Computed values

crystal & space group & system & method & result \\
\hline
tetragonal La$_2$Ni$_4$IrGe$_3$ & No. 115 & Ir-193 Mossbauer data & r2SCAN & nuclear quadrupole splitting of Ir 0.29 mm/s; Ir-site V$_{zz}$ 1.87 ×10²¹ V/m²; asymmetry parameter η of the Ir EFG tensor 0.00 \\
CaIr4Ge2 & P42/mnm & 193Ir Mössbauer spectrum & r2SCAN & nuclear quadrupole splitting of Ir -2.14 mm/s; Ir-site V$_{zz}$ -13.9 ×10²¹ V/m²; asymmetry parameter η of the Ir EFG tensor 0.03 \\
rhombohedral AuGaSn$_2$ & No. 160 & Au-197 Mossbauer data & r2SCAN & nuclear quadrupole splitting of Au 0.14 mm/s; Au-site V$_{zz}$ 1.29 ×10²¹ V/m²; asymmetry parameter η of the Au EFG tensor 0.00 \\
tetragonal Pt$_6$AuZn & No. 123 & Au-197 Mossbauer data & r2SCAN & nuclear quadrupole splitting of Au 0.11 mm/s; Au-site V$_{zz}$ 1.02 ×10²¹ V/m²; asymmetry parameter η of the Au EFG tensor 0.00 \\
hexagonal Sc$_3$IrIn$_3$Sn$_2$ & No. 189 & Ir-193 Mossbauer data & r2SCAN & nuclear quadrupole splitting of Ir 0.70 mm/s; Ir-site V$_{zz}$ 4.52 ×10²¹ V/m²; asymmetry parameter η of the Ir EFG tensor 0.00 \\
Hf2Nb2Au & I4/mmm & 197Au Mössbauer spectrum & r2SCAN & nuclear quadrupole splitting of Au -2.38 mm/s; Au-site V$_{zz}$ -22.4 ×10²¹ V/m²; asymmetry parameter η of the Au EFG tensor 0.00 \\
Ba8RhAu2Zn & P2/m & 197Au Mössbauer spectrum & r2SCAN & nuclear quadrupole splitting of Au 0.46 mm/s; Au-site V$_{zz}$ 3.81 ×10²¹ V/m²; asymmetry parameter η of the Au EFG tensor 0.90 \\
tetragonal V$_2$RhAu & No. 123 & Au-197 Mossbauer data & r2SCAN & nuclear quadrupole splitting of Au 0.06 mm/s; Au-site V$_{zz}$ 0.55 ×10²¹ V/m²; asymmetry parameter η of the Au EFG tensor 0.00 \\
tetragonal Y$_2$ScAu$_2$ & No. 127 & Au-197 Mossbauer data & r2SCAN & nuclear quadrupole splitting of Au 2.71 mm/s; Au-site V$_{zz}$ 25.6 ×10²¹ V/m²; asymmetry parameter η of the Au EFG tensor 0.00 \\
triclinic Au$_2$Ga$_{13}$ & No. 2 & Au-197 Mossbauer data & r2SCAN & nuclear quadrupole splitting of Au 1.51 mm/s; Au-site V$_{zz}$ 13.9 ×10²¹ V/m²; asymmetry parameter η of the Au EFG tensor 0.38 \\
tetragonal BaPtAuSn$_2$ & No. 129 & Au-197 Mossbauer data & r2SCAN & nuclear quadrupole splitting of Au -0.21 mm/s; Au-site V$_{zz}$ -1.93 ×10²¹ V/m²; asymmetry parameter η of the Au EFG tensor 0.00 \\
SrIrF6 & Fm-3m & 193Ir Mössbauer spectrum & r2SCAN & nuclear quadrupole splitting of Ir -7.30 mm/s; Ir-site V$_{zz}$ -47.3 ×10²¹ V/m²; asymmetry parameter η of the Ir EFG tensor 0.00 \\
EuAuGe & Imm2 & 197Au Mössbauer spectrum & r2SCAN & nuclear quadrupole splitting of Au 4.14 mm/s; Au-site V$_{zz}$ 38.9 ×10²¹ V/m²; asymmetry parameter η of the Au EFG tensor 0.12 \\
monoclinic Ca$_6$Au$_2$Sn$_7$ & No. 12 & Au-197 Mossbauer data & r2SCAN & nuclear quadrupole splitting of Au -1.58 mm/s; Au-site V$_{zz}$ -14.0 ×10²¹ V/m²; asymmetry parameter η of the Au EFG tensor 0.62 \\
trigonal RbHgIrF$_6$ & No. 149 & Ir-193 Mossbauer data & r2SCAN & nuclear quadrupole splitting of Ir -0.79 mm/s; Ir-site V$_{zz}$ -5.11 ×10²¹ V/m²; asymmetry parameter η of the Ir EFG tensor 0.00 \\
HfZrAu2Ga2 & P-6m2 & 197Au Mössbauer spectrum & r2SCAN & nuclear quadrupole splitting of Au 0.83 mm/s; Au-site V$_{zz}$ 7.81 ×10²¹ V/m²; asymmetry parameter η of the Au EFG tensor 0.00 \\
orthorhombic La$_4$AuZn & No. 62 & Au-197 Mossbauer data & r2SCAN & nuclear quadrupole splitting of Au -2.51 mm/s; Au-site V$_{zz}$ -23.6 ×10²¹ V/m²; asymmetry parameter η of the Au EFG tensor 0.15 \\
tetragonal Ni$_2$IrSb & No. 123 & Ir-193 Mossbauer data & r2SCAN & nuclear quadrupole splitting of Ir -3.55 mm/s; Ir-site V$_{zz}$ -23.0 ×10²¹ V/m²; asymmetry parameter η of the Ir EFG tensor 0.00 \\
orthorhombic LaNi$_2$Au & No. 51 & Au-197 Mossbauer data & r2SCAN & nuclear quadrupole splitting of Au -2.64 mm/s; Au-site V$_{zz}$ -24.7 ×10²¹ V/m²; asymmetry parameter η of the Au EFG tensor 0.22 \\
orthorhombic YMg$_2$Ir & No. 63 & Ir-193 Mossbauer data & r2SCAN & nuclear quadrupole splitting of Ir 2.56 mm/s; Ir-site V$_{zz}$ 15.0 ×10²¹ V/m²; asymmetry parameter η of the Ir EFG tensor 0.82 \\
monoclinic PtAu$_2$Sn$_2$Sb$_2$ & No. 12 & Au-197 Mossbauer data & r2SCAN & nuclear quadrupole splitting of Au 0.60 mm/s; Au-site V$_{zz}$ 5.50 ×10²¹ V/m²; asymmetry parameter η of the Au EFG tensor 0.42 \\
monoclinic La$_5$AuS$_4$ & No. 12 & Au-197 Mossbauer data & r²SCAN+rVV10 & nuclear quadrupole splitting of Au 1.04 mm/s; Au-site V$_{zz}$ 9.22 ×10²¹ V/m²; asymmetry parameter η of the Au EFG tensor 0.65 \\
La7Pt2Au2 & Imm2 & 197Au Mössbauer spectrum & r2SCAN & nuclear quadrupole splitting of Au -2.26 mm/s; Au-site V$_{zz}$ -20.9 ×10²¹ V/m²; asymmetry parameter η of the Au EFG tensor 0.35 \\
BaMgIrSi & P4/nmm & 193Ir Mössbauer spectrum & r2SCAN & nuclear quadrupole splitting of Ir 2.05 mm/s; Ir-site V$_{zz}$ 13.3 ×10²¹ V/m²; asymmetry parameter η of the Ir EFG tensor 0.00 \\